Crystal; Case; Theory; Remark; Result
amorphous oxide of In and Ga in the atomic ratio 1:5; "Ga atom (bonded to 4 O; 3.22 Å from the defect) at interstitial H (charge -1; as H on metal; nearest metals Ga at 1.7 Å, In at 2.0 Å, Ga at 3.1 Å, Ga at 3.2 Å and Ga at 3.2 Å)"; r2SCAN; "such values missed their lab check; a learned potential made the glass; usually not the lowest form at this charge; includes a lasting rearrangement of the glass"; "NQCC C_Q for Ga-71 14.8 MHz; EFG asymmetry parameter η 0.84"
amorphous InGaZnO4 with a low mass density of 5.53 g cm⁻³; "Ga atom (bonded to 5 O; 2.44 Å from the defect) at interstitial H (charge +1; as a hydroxyl; nearest metals Zn at 2.4 Å, Zn at 2.4 Å, Zn at 2.4 Å, Ga at 2.4 Å and In at 2.7 Å)"; r2SCAN; "such values missed their lab check; a learned potential made the glass"; "NQCC C_Q for Ga-71 18.6 MHz; EFG asymmetry parameter η 0.14"
amorphous oxide with a metal composition of In:Ga:Zn = 2:1:1; "Ga atom (bonded to 4 O; 3.22 Å from the defect) at an O vacancy holding one H (charge -1; as H on metal; the missing O was bonded to 2 Ga and 1 Zn; nearest metals Ga at 1.7 Å, Ga at 1.9 Å, Zn at 2.4 Å, Ga at 2.6 Å and Ga at 3.7 Å)"; HSE06 on r2SCAN geometries; "such values missed their lab check; a learned potential made the glass; the structure isn't a minimum in HSE06; metals trap two of the electrons, and in HSE06 such forms are almost never as stable as charge +1"; NQCC C_Q for Ga-71 -18.4 MHz
amorphous Ga2O3; "Ga atom (bonded to 6 O; 2.98 Å from the defect) at interstitial H (charge -1; as H on metal; nearest metals Ga at 1.5 Å, Ga at 2.9 Å, Ga at 2.9 Å, Ga at 3.0 Å and Ga at 3.3 Å)"; LAK on r2SCAN geometries; "such values missed their lab check; a learned potential made the glass; usually not the lowest form at this charge"; NQCC C_Q for Ga-71 8.3 MHz
amorphous oxide with a metal composition of In:Ga:Zn = 1:2:1; Ga atom (bonded to 4 O at 1.85 to 1.88 Å), quenched structure 2, no defects; r2SCAN with semicore states; "such values missed their lab check; a learned potential made the glass"; NQCC C_Q for Ga-71 -6.5 MHz
amorphous oxide of In and Ga in the atomic ratio 1:1; "Ga atom (bonded to 4 O; 3.04 Å from the defect) at interstitial H (charge +1; as a hydroxyl; nearest metals In at 2.6 Å, Ga at 2.8 Å, In at 2.8 Å, Ga at 3.0 Å and Ga at 3.0 Å)"; HSE06 on r2SCAN geometries; "such values missed their lab check; a learned potential made the glass"; NQCC C_Q for Ga-71 19.2 MHz
amorphous oxide with a metal composition of In:Ga:Zn = 1:1:2; "Ga atom (bonded to 6 O; 3.80 Å from the defect) at interstitial H (charge +1; as a hydroxyl; nearest metals Zn at 2.2 Å, Zn at 2.5 Å, In at 2.6 Å, In at 2.8 Å and In at 2.8 Å)"; r2SCAN; "such values missed their lab check; a learned potential made the glass"; "NQCC C_Q for Ga-71 -12.0 MHz; EFG asymmetry parameter η 0.87"
amorphous Ga-Zn oxide (Ga:Zn = 1:1); "Ga atom (bonded to 4 O; 3.76 Å from the defect) at interstitial H (charge -1; as H on metal; nearest metals Zn at 1.7 Å, Zn at 1.9 Å, Ga at 2.4 Å, Ga at 3.2 Å and Zn at 3.3 Å)"; LAK on r2SCAN geometries; "such values missed their lab check; a learned potential made the glass; usually not the lowest form at this charge; the sign means little, as η is near 1"; NQCC C_Q for Ga-71 13.4 MHz